In3GaAlP5 [Imm2] was studied in SevenNet-0 (machine-learned potential), where its formation energy from the elements equals -0.3 eV per atom.

The (11-20) facet of WC-type NbN (11.8 Å film) was studied in PBEsol, where its average DOS within approximately ±0.2 eV of the Fermi level equals 0.428 states/eV per atom.

Within PET-OMat-S (machine-learned potential), a neutral H_i center in WMo2ReS8 [Pmm2, No. 25] (24-atom cell, from the pure elements) (remark: doubtful: it includes the strain energy of another functional's geometry) is found to have a formation energy of 1.1 eV.

A neutral V_Pt center in SrPt2 [Fd-3m, No. 227] (24-atom cell) was studied in optB88-vdW, where its average DOS within approximately ±0.4 eV of the Fermi level equals 0.527 states/eV per atom.